Computed values

Crystal, Case, Method, Remark, "log10 kf (kf in s⁻¹, ZPE-corrected) at 125 °C", "log10 kf (kf in s⁻¹, ZPE-corrected) at 400 °C", Zero-point-corrected log10 of the reverse reaction rate in s⁻¹ at 125 °C, Zero-point-corrected log10 of the reverse reaction rate in s⁻¹ at 400 °C
O vacancy near the interface of SiO2 on polar 4H-SiC surfaces, "3.5 Å into the amorphous SiO2 from interface 1, the Si face, (0001), of 4H-SiC against SiO2, total charge 0, reaction: Si-Si + NH3 → Si-NH2 + H-Si", RPBE + transition-state theory with a kT/h prefactor, "one path at one site in one model; the bonds that change differ from those named; more than one step, with one saddle converged; not checked against measurements", -35.3, -15.4, -35.4, -15.5